Task: estimate the MS0 result for the point defect $\mathrm{O_{F}}$ (next to 1 Na and 2 Y) in orthorhombic ordered Na$_{0.5}$Li$_{0.5}$YF$_{4}$ [Cmcm, #63] (1 out of 16) (remark: doubtful: it includes the strain energy of another functional's geometry).
Answer: energy of substitution 3.56 eV

Task: estimate the SevenNet-0 (machine-learned potential) result for Cu substituting for Mg in MgHfZn2 [Fm-3m] (1 in 8).
Answer: energy of substitution 0.37 eV

Task: estimate the r²SCAN+D4 result for the point defect $\mathrm{O_{F}}$ (site 1 of 3) in monoclinic copper zinc fluoride (CuZnF$_{5}$) [C2/c, #15] (1 out of 20) (remark: not the ground state; doubtful: it includes the strain energy of another functional's geometry).
Answer: energy of substitution 2.69 eV

Q: What does BEEF-vdW give for Au substituting for Ta in M-type GdTaO4 [C2/c] (1 in 4) (remark: doubtful: it includes the strain energy of another functional's geometry)?
A: The energy of substitution is 12.25 eV.

Task: estimate the DFT (r2SCAN) result for the point defect $\mathrm{Cd_{Zn}}$ (next to 2 Ga and 1 Zn) in monoclinic Ba$_{3}$Zn$_{4}$Ga$_{2}$ intermetallic [C2/m, #12] (1 out of 12) (remark: doubtful: it includes the strain energy of another functional's geometry).
Answer: energy of substitution -0.09 eV

Task: estimate the MACE-MPA-0 (machine-learned potential) result for the point defect $\mathrm{Rh_{Ni}}$ in tetragonal PtNiCu$_{2}$ intermetallic [I4/mmm, #139] (1 out of 8).
Answer: energy of substitution 0.34 eV

Task: estimate the PET-MAD-S 1.6 (machine-learned potential) result for the point defect $\mathrm{Sn_{Ge}}$ (7-fold site) in tetragonal zirconium nickel germanide (ZrNi$_{2}$Ge$_{3}$) [I4/mmm, #139] (1 out of 12).
Answer: energy of substitution 0.63 eV

Q: What does DFT (r2SCAN) give for the point defect $\mathrm{Si_{Al}}$ (site 1 of 2) in tetragonal ordered Ga$_{0.25}$Al$_{0.75}$As [I$\bar{4}$2m, #121] (1 out of 15) (remark: doubtful)?
A: The energy of substitution is 2.16 eV.

Task: estimate the r²SCAN+D3(BJ) result for the point defect $\mathrm{In_{Mo}}$ (next to 6 S) in trigonal Mo1 S3 Te1 Ti1 [P3m1, #156] (1 out of 6).
Answer: energy of substitution 3.39 eV

Q: What does MACE-MPA-0 (machine-learned potential) give for the point defect $\mathrm{In_{Ag}}$ in chalcopyrite silver aluminum telluride (1 out of 8)?
A: The energy of substitution is 0.94 eV.

Task: estimate the DFT (LDA) result for F substituting for O (6-fold site) in Cs2CaCd2O4 [C2/m] (1 in 12) (remark: doubtful: it includes the strain energy of another functional's geometry).
Answer: energy of substitution -0.92 eV

Q: What does SOGGA give for the point defect $\mathrm{Ti_{Ca}}$ in hexagonal CaCo$_{3}$Ga$_{2}$ intermetallic [P6/mmm, #191] (1 out of 6) (remark: doubtful: it includes the strain energy of another functional's geometry)?
A: The energy of substitution is 0.11 eV.

Task: estimate the r²SCAN+D3(BJ)-ATM result for the point defect $\mathrm{Ti_{Sc}}$ in cryolite-type sodium hexafluoroscandate (1 out of 4).
Answer: energy of substitution 2.39 eV

Task: estimate the vdW-DF2 result for Ge substituting for Si in Pd2Si [P4/nmm] (1 in 8) (remark: doubtful: it includes the strain energy of another functional's geometry).
Answer: energy of substitution 0.38 eV

Task: estimate the PET-OMAD-S (machine-learned potential) result for the point defect $\mathrm{Si_{Bi}}$ in rhombohedral Na$_{2}$Li$_{2}$CaBi$_{2}$ intermetallic [R$\bar{3}$m, #166] (1 out of 8).
Answer: energy of substitution 1.86 eV

Task: estimate the PET-OMat-S (machine-learned potential) result for the point defect $\mathrm{Li_{Bi}}$ (next to 6 Te) in sulphotsumoite (Bi$_{3}$Te$_{2}$S) (1 out of 18) (remark: doubtful: it includes the strain energy of another functional's geometry).
Answer: energy of substitution -0.74 eV

Task: estimate the DFT (PBEsol) result for the point defect $\mathrm{Mg_{Ag}}$ (5-fold site) in tetragonal La$_{2}$Ag$_{3}$InAl$_{4}$ intermetallic [P$\bar{4}$m2, #115] (1 out of 12).
Answer: energy of substitution 0.91 eV

Task: estimate the DFT (PBEsol) result for the point defect $\mathrm{Au_{Co}}$ (next to 9 Co, 1 Fe and 2 Ni) in triclinic FeCo$_{7}$Ni$_{2}$ intermetallic [P$\bar{1}$, #2] (1 out of 21).
Answer: energy of substitution 0.68 eV

Task: estimate the r²SCAN+D3(BJ)-ATM result for the point defect $\mathrm{Se_{C}}$ in monoclinic silver carbonate (1 out of 6).
Answer: energy of substitution 2.23 eV

Task: estimate the AM05 result for the point defect $\mathrm{Pd_{Ni}}$ in tetragonal VNi$_{2}$Al intermetallic [P4/mmm, #123] (1 out of 16) (remark: doubtful: it includes the strain energy of another functional's geometry).
Answer: energy of substitution -0.07 eV

Q: What does DFT (LDA) give for the point defect $\mathrm{Se_{P}}$ in rhombohedral ordered In$_{0.75}$Ga$_{0.25}$P$_{0.25}$Sb$_{0.75}$ [R3m, #160] (1 out of 4) (remark: doubtful: it includes the strain energy of another functional's geometry)?
A: The energy of substitution is -0.32 eV.

Task: estimate the DFT (r2SCAN) result for the point defect $\mathrm{As_{Al}}$ in orthorhombic hafnium aluminum nitride (Hf$_{3}$AlN) [Cmcm, #63] (1 out of 6).
Answer: energy of substitution -1.20 eV

Q: What does DFT (PBEsol) give for the point defect $\mathrm{Hg_{In}}$ in cubic Pd$_{7}$In intermetallic [Fm$\bar{3}$m, #225] (1 out of 4)?
A: The energy of substitution is 1.26 eV.

Q: What does DFT (LDA) give for the point defect $\mathrm{Ga_{Cu}}$ (site 1 of 2) in orthorhombic copper selenophosphate [Pmn2$_{1}$, #31] (1 out of 12) (remark: doubtful: it includes the strain energy of another functional's geometry)?
A: The energy of substitution is 0.17 eV.

Task: estimate the DFT (PBEsol) result for Cl substituting for Se in rock-salt MgSe [Fm-3m] (1 in 27) (remark: doubtful).
Answer: energy of substitution 0.18 eV

Task: estimate the DFT (r2SCAN) result for F substituting for O (4-fold site) in RbScSe2O6 [P63mc] (1 in 24).
Answer: energy of substitution -0.51 eV

Q: What does DFT (PBEsol) give for the point defect $\mathrm{Pt_{Pd}}$ (4-fold site) in tetragonal calcium magnesium palladium arsenide (Ca$_{2}$MgPd$_{3}$As$_{4}$) [P$\bar{4}$m2, #115] (1 out of 12)?
A: The energy of substitution is 0.08 eV.

Q: What does DFT (LDA) give for Ag substituting for Ni in ZrNi2Si2 [I4/mmm] (1 in 10) (remark: doubtful: it includes the strain energy of another functional's geometry)?
A: The energy of substitution is 1.95 eV.

Q: What does DFT (r2SCAN) give for the point defect $\mathrm{Se_{Sb}}$ (site 6 of 8) in monoclinic ordered In$_{0.75}$Ga$_{0.25}$Sb [Cm, #8] (1 out of 24) (remark: doubtful)?
A: The energy of substitution is -0.47 eV.

Q: What does DFT (r2SCAN) give for the point defect $\mathrm{Zn_{Au}}$ in cubic gold chromium gallium sulfide (AuCr$_{4}$GaS$_{8}$) [F$\bar{4}$3m, #216] (1 out of 4) (remark: not the ground state)?
A: The energy of substitution is -1.44 eV.

Q: What does DFT (LDA) give for the point defect $\mathrm{S_{Te}}$ (6-fold site) in monoclinic Sb8 Te3 [C2/m, #12] (1 out of 9) (remark: doubtful: it includes the strain energy of another functional's geometry)?
A: The energy of substitution is -0.34 eV.

Task: estimate the PET-MAD-S 1.6 (machine-learned potential) result for Ga substituting for Au in Ti3AuH3 [Pm-3n] (1 in 4).
Answer: energy of substitution 0.01 eV